Simulation summary

When a neutral Zn-on-In antisite in InGaZnO4 in R3m (28-atom cell, from the pure elements) is calculated with DFT (PBE), the energy of formation is 2.38 eV. When a neutral Li interstitial in MgI2O6 in P3 (27-atom cell, from the pure elements) is calculated with r2SCAN meta-GGA (remark: doubtful: it includes the strain energy of another functional's geometry), the energy of formation is -1.37 eV. We ran r2SCAN meta-GGA on a neutral native As interstitial in gallium arsenide in R-3m (28-atom simulation cell, As-rich chemical potentials) and found that its energy of formation is 3.01 eV. When a neutral vacant Li site (14-fold site) in Li4Cd2PbSn in R-3m (32-atom supercell, elemental reference states) is calculated with PET-OMAD-S (machine-learned potential), the energy of formation is 0.94 eV. We ran DFT (PBE) on a neutral Ni-on-Lu antisite in LuReNiAl in F-43m (32-atom cell, from the pure elements) (remark: doubtful: it includes the strain energy of another functional's geometry) and found that its energy of formation is -0.93 eV. When a neutral vacant W site in W2MoSi6 in C222 (36-atom supercell, elemental reference states) is calculated with DFT (PBEsol) (remark: doubtful: it includes the strain energy of another functional's geometry), the energy of formation is 2.57 eV. When a neutral Ti antisite on the Al site (next to 8 Al, 2 Mo and 2 Ti) in Ti3MoAl8 in Amm2 (36-atom supercell, elemental reference states) is calculated with DFT-LDA (remark: doubtful: it includes the strain energy of another functional's geometry), the energy of formation is 0.17 eV. We ran PBE+D3(BJ) on a neutral vacant O site (next to 6 Mg) in Mg2ZnO3 in P-3m1 (24-atom supercell, elemental reference states) and found that its energy of formation is 6.94 eV. When a neutral Al vacancy (next to 6 Al and 6 Ni) in Ni3Al5 in C2/m (32-atom cell, Al-rich) is calculated with DFT-LDA (remark: doubtful: it includes the strain energy of another functional's geometry), the energy of formation is 1.02 eV. We ran r2SCAN+SOC on a neutral W antisite on the Ta site (next to 4 Mo, 6 Ta and 4 W) in Ta3WMo2 in Amm2 (24-atom supercell, elemental reference states) (remark: doubtful: it includes the strain energy of another functional's geometry) and found that its energy of formation is 0.04 eV. When a neutral Ge antisite on the Si site in GeSiO4 in P-42_1m (24-atom supercell, elemental reference states) is calculated with r2SCAN meta-GGA (remark: doubtful: it includes the strain energy of another functional's geometry), the energy of formation is 3.20 eV. We ran RPBE on a neutral vacant Na site (site 2 of 2) in Na5C3N6 in Im-3m (28-atom supercell, elemental reference states) (remark: doubtful: it includes the strain energy of another functional's geometry) and found that its energy of formation is 3.09 eV.